Computed values

We ran r2SCAN with semicore states on a Zn atom (bonded to 4 O at 1.88 to 2.04 Å) in amorphous GaZnO_x (Ga/Zn = 1/2) (quenched, defect-free, sample ID 2) (remark: such values missed their lab check; a learned potential made the glass) and found that its ⁶⁷Zn quadrupole coupling C_Q (eQV_zz/h) is 32.1 MHz.

We ran B2GP-PLYP-D3(BJ)//ωB97X-D3(BJ) on the gas-phase ion-pair formation e⁻ + ZrCl4(NCMe) → ZrCl4⁻ + MeCN⁺ + e⁻ (NCMe: acetonitrile) (remark: not checked against measurements) and found that its thermochemical reaction threshold ΔE(0 K) is 11.31 eV.

When the surface reaction CH₂C(O)O_ads → CHC(O)O_ads + H_ads on single-crystal Ru(101̄1) is calculated with harmonic transition-state theory on rev-vdW-DF2 (remark: this method missed its lab check on barriers), the log10(k_f/s⁻¹) at 200 °C is 7.1, the log10(k_f/s⁻¹) at 300 °C is 8.3, the log10(k_f/s⁻¹) at 400 °C is 9.1 and the log10(k_rev/s⁻¹) at 300 °C, per site at unit coverages is 7.5.

We ran PBEsol on graphitic-like hexagonal AlN (planarity enforced) with all-Sc cation columns along c making up 41.7% of the cation sites (fully relaxed Al₂₈Sc₂₀N₄₈ supercell) and found that its a-axis length is 3.454 angstrom and its c-axis length is 4.337 angstrom.

We ran r2SCAN on an O atom (bonded to 2 In and 1 Ga; 3.24 Å from the defect) at interstitial H (charge -1; as H on metal; nearest metals In at 1.8 Å, Zn at 2.0 Å, In at 2.8 Å, Ga at 2.9 Å and Zn at 3.2 Å) in amorphous In-Ga-Zn oxide (In:Ga:Zn = 1:3:2) (remark: not checked against measurements; a learned potential made the glass; usually not the lowest form at this charge; without the cell's charged background, about 0.2 eV higher per unit of positive charge; with the core hole its sign may differ) and found that its initial-state O 1s core-level binding energy shift relative to the O average in the defect-free film is 0.16 eV and its O 1s binding energy shift in the initial-state approximation, relative to the same atom without the defect is -0.04 eV.

We ran ωB97X-D3(BJ) on the saddle point for the gas-phase Rh(CH₂CHCH₂)(CO)₂ + Si₂H₆ → RhH(CO)₂ + CH₂CHCH₂SiH₂SiH₃ ligand-exchange reaction (step 1 of the 2-step singlet mechanism) and found that its Rh–C distance (bond broken in the reaction) is 2.15 angstrom, its Mayer bond order of the reaction's scissile Rh–C bond is 1.79, its Si–H distance (bond broken in the reaction) is 1.63 angstrom, its Mayer bond order of the reaction's scissile Si–H bond is 0.60, its rhodium–hydrogen distance for the bond that the reaction forms is 1.74 angstrom and its bond order (Mayer) of the Rh–H bond formed on going from reactants to products is 0.37.

We ran r2SCAN on Hg₂In₂Sr (I4/mmm) (crystal structure from r2SCAN) and found that its average carrier speed at the Fermi level is 9.89 ×10⁵ m/s.

When interstitial Zn in amorphous LaAlO₃ (charge +2 e, most stable site in each amorphous cell, cell-averaged) is calculated with r2SCAN (remark: a learned potential made the glass), the Bader charge on the Zn atom is 1.28 e and the total spin magnetic moment is 0 μB.